{"formula": "anatase TiO2(001) hydroxylated to 4.7 terminal OH groups/nm²", "case": "Br atom (in Br2Ti; bonded to Ti; accepting an H bond from O; one of 2 alike) of the adsorbed product of the step O-H* + O-TiBr3* → (O)2TiBr2* + HBr (earlier: TiBr4 binds at O-H and loses Br as HBr), coverage 0.78 per nm²", "xc": "r2SCAN ΔSCF on r2SCAN+rVV10 geometries", "remark": "not checked against measurements; the real surface's full reconstruction is left out; the product may have lower forms", "Br 3d5/2 binding energy minus that of Br bonded to Ti in gaseous TiBr4 [eV]": -1.36, "initial-state term of ΔEB(Br 3d5/2) relative to Br attached to Ti in TiBr4 gas [eV]": -0.44, "Br 3d5/2 core-level shift minus its initial-state part, relative to Br bonded to Ti in gas-phase TiBr4 [eV]": -0.92}